DFT results

When hydrogen diffusion along the CSL heterointerface of Cu(111) and Ti(0001) (4:3 interface supercell, azimuthal rotation 30°, misfit strain of -0.6% and -0.6% taken up by Ti) is calculated with PBEsol (remark: the same calculation in r2SCAN missed its lab check; an idealized interface; the defect probably lies lower away from the interface), the relative stability of the H interstitial (energy above the lowest-energy H state there) is 0.00 eV.